Computed values

formula & symmetry & system & method & remark & result \\
\hline
AgBa₂Cu & R3m, rhombohedral & - & BEEF-vdW & - & density of states N(E) averaged over approximately E_F ± 0.2 eV 0.736 states/eV per atom; Fermi-surface average of v_F 3.488 10⁵ m/s \\
CdS₂Sn & C2/m, monoclinic & biaxial ε_∥ = -2.4%, (001) plane & DFT-PBEsol & - & total energy per atom referenced to zero strain 9.344 meV atom⁻¹; mean in-plane stress (negative in compression) -2.921 GPa \\
CGe₃Si₂ & I4̄m2, tetragonal & biaxial ε_∥ = -1%, (001) plane & PET-MAD-S 1.6 (machine-learned potential) & - & cell volume per atom 18 A^3/atom \\
CaCo₂Si₂ & I4/mmm, tetragonal & - & r2SCAN+rVV10 & - & cell volume per atom 15 A^3/atom \\
CsGaTe₂ & P4₂/m, tetragonal & - & DFT (LDA) & - & formation energy -0.6 eV atom⁻¹ \\
InLaS₂ & R3̄m, rhombohedral & - & optB88-vdW & without LO-TO splitting & top zone-centre optical mode 236 cm⁻¹ \\
CuNbNi₆ & Cmmm, orthorhombic & - & hybrid DFT (HSE06) & - & density of states N(E) averaged over approximately E_F ± 0.2 eV 0.379 states/eV per atom \\
Nb2Pd & I4/mcm & -1.6% biaxial strain in the (001) plane & optB86b-vdW & - & cell volume per atom 17 A^3/atom \\
PtSSe & C2/m, monoclinic & biaxial ε_∥ = -1.2%, (100) plane & HSE06+D3(BJ) & - & cell volume per atom 20 A^3/atom \\
ordered LiMgSb₀.₅P₀.₅ & P4mm, tetragonal & - & DFT (r2SCAN) & - & cell volume per atom 22 A^3/atom \\
MnTl₁₂ & Im3̄, cubic & - & DFT-PBEsol & - & lowest ω_opt(Γ) (< 0 if imaginary) 24.48 cm⁻¹ \\
Pt5RuGe2Si & Amm2 & - & DFT-PBEsol & - & Debye temperature Θ_D from the average sound velocity 247.8 K \\